When Ru4GeSi in P4/mmm (in the unit cell of Pt4GeSi) is calculated with DFT-PBEsol, the density of states within about 0.2 eV of the Fermi level is 1.445 states/eV per atom, the Drude plasma energy (mean over directions) is 6.672 eV, the Drude plasma energy (in the basal plane) is 7.195 eV, the Drude plasma energy (along c) is 5.479 eV, the resistivity times mean free path, ρλ (mean over directions) is 5.166 10⁻¹⁶ Ω m² and the resistivity times mean free path, ρλ (in the basal plane) is 4.473 10⁻¹⁶ Ω m².
We ran DFT-HSE06 on CsCd4P3 in P4/mmm and found that its theoretical smallest direct gap is 1.034 eV.
We ran WC on Na2TiCrS4 in P2/m (in the unit cell of Na2TiCrSe4) and found that its net magnetic moment is 0.50 μB/atom.
When InGa2P3 in P3m1 is calculated with PBEsol on HSE06 bands + spin-orbit coupling, the electron mobility at 300 K (mean over directions) is 2759 cm²/(V s), the electron mobility at 300 K (in the basal plane) is 2870 cm²/(V s), the electron mobility at 300 K (along c) is 2537 cm²/(V s), the electron mobility at 300 K (in the strained plane, on average) is 2870 cm²/(V s), the electron mobility at 300 K (normal to the strained plane) is 2537 cm²/(V s) and the hole mobility at 300 K (mean over directions) is 205.5 cm²/(V s).
We ran AM05 on In2GaBAs4 in Pmm2 and found that its volume is 23.2 Å³/atom.
We ran DFT-PBEsol on Ga2AlB2N5 in Cm and found that its transverse speed of sound in a polycrystal is 5.364 km/s and its elastic Debye temperature is 858.9 K.
When SrAg5Cd in I-4m2 (on the lattice of SrAg5In) is calculated with HSE12s, the theoretical band gap is 0.00 eV.
We ran DFT-PBEsol on VMn2Al in I4/mmm (remark: doubtful) and found that its volume is 11.8 Å³/atom.
When NaH2SI in Pmma is calculated with DFT-r2SCAN, the static dielectric constant is 5.1.
We ran DFT (LDA) on stannite-type Cu2HgSnSe4 (under +1.5% shear between [001] and [110]) and found that its energy relative to the unstrained cell is 0.533 meV/atom and its shear stress is 0.482 GPa.
We ran AM05 on Ba2SrIn2 in P-3m1 and found that its volume is 41.3 Å³/atom.
When CoNi3Cu2Sn2 in Fmmm is calculated with rVV10 (remark: doubtful: it includes the strain energy of another functional's geometry), the energy of mixing from Ni2CuSn and Co2CuSn in the P4/mmm structure is -11.68 meV/atom.
We ran BEEF-vdW on MgCdZn3Te5 in R3m and found that its volume is 32.6 Å³/atom.
We ran DFT-r2SCAN on Ag3SF2 in C2/m and found that its density of states within about 0.4 eV of the Fermi level is 0.273 states/eV per atom.
We ran vdW-DF3-opt2 on Sc2GeS in P63/mmc and found that its volume is 19.2 Å³/atom.
We ran DFT (LDA) on MgCd3Te4 in Amm2 and found that its volume is 32.5 Å³/atom.